Q: What does r2SCAN meta-GGA give for ScInN<sub>2</sub> (R-3m)?
A: The elastic Debye temperature is 612.3 K.

Task: estimate the PBE+D3(BJ) result for AuGaSSe (R3m).
Answer: formation energy -0.28 eV/atom

Q: What does optB88-vdW give for Sr2TiSnO6 (I4/m) (+1.2% biaxial strain in the (001) plane)?
A: The energy relative to the unstrained cell is 2.951 meV/atom and the mean in-plane stress, positive in tension is 3.167 GPa.

Task: estimate the PET-OMat-S+D3(BJ) (machine-learned potential) result for K<sub>2</sub>Na<sub>3</sub>Ag<sub>3</sub>Se<sub>4</sub> (Cm) (+2% biaxial strain in the (001) plane, other dimensions held).
Answer: energy relative to the unstrained cell 3.878 meV/atom and mean in-plane stress, positive in tension 1.115 GPa

Q: What does DFT (PBEsol) give for SnZnSe<sub>2</sub> (P4/mmm) (remark: doubtful: it includes the strain energy of another functional's geometry)?
A: The formation energy is -0.04 eV/atom.

Q: What does PBE+D3(BJ) give for CdI2-type PtSe<sub>2</sub> (-2% uniaxial strain along [0001])?
A: The lattice constant a is 3.785 Å, the lattice constant c is 4.723 Å, the density is 10.00 g/cm³, the mean distance to the nearest neighbour is 2.526 Å, the shortest distance from Se to its first shell of neighbours is 2.526 Å and the longest distance from Se to its first shell of neighbours is 2.526 Å.
In experiments on unstrained PtSe2 (P-3m1), the density is 9.53 g/cm³. In experiments on unstrained PtSe2 (trigonal, C6, P-3m1), a = 3.724, c = 5.062 Å.

Task: estimate the MACE-MPA-0 (machine-learned potential) result for NaLaTi2O6 (I-42m) (at 2 GPa).
Answer: volume 11.7 Å³/atom

Task: estimate the PET-OMat-S (machine-learned potential) result for Fe<sub>2</sub>SSe (P4mm) (remark: doubtful: it includes the strain energy of another functional's geometry).
Answer: formation energy -0.40 eV/atom

Q: What does PBE0 give for SiGe<sub>7</sub> (Pmm2) (+2% biaxial strain in the (100) plane) (remark: doubtful: the run may have ended in a false, metastable or unconverged electronic or spin state)?
A: The calculated band gap is 0.48 eV.

Q: What does r²SCAN+D3(BJ) give for Rb3NbO8 (I-42m)?
A: The mean electronic relative permittivity is 2.669, the long-wavelength refractive index (mean over directions) is 1.634 and the birefringence (extraordinary less ordinary index) is -0.001.

Task: estimate the SevenNet-0+D3(BJ) (machine-learned potential) result for InSrLi3Te4 (P-43m, no. 215).
Answer: bulk modulus 26 GPa

Q: What does DFT (PBE) give for Hf2Zr3O10 (I4/mmm) (+1% biaxial strain in the (001) plane)?
A: The strain normal to the (001) plane is -0.339 %.

Task: estimate the GFN1-xTB (tight binding) result for Co<sub>2</sub>NiSi<sub>6</sub> (I4/mmm) (+1% biaxial strain in the (100) plane).
Answer: volume 14.1 Å³/atom

Q: What does PET-OMat-S (machine-learned potential) give for RbAu<sub>3</sub>BrICl<sub>2</sub> (P4/mmm) (remark: doubtful: it relaxed to a cell whose proportions differ from the given one's by over 8%)?
A: The elastic constant C44 is 0.68 GPa.

Task: estimate the PBE+D3(BJ) result for Janus SnSSe (P3m1).
Answer: lattice constant a 3.748 Å, lattice constant c 5.899 Å, density 5.315 g/cm³ and mean distance to the nearest neighbour 2.640 Å

Q: What does DFT (PBE) give for RhCuAl<sub>4</sub> (P4/mmm)?
A: The density of states within about 0.2 eV of the Fermi level is 0.453 states/eV per atom.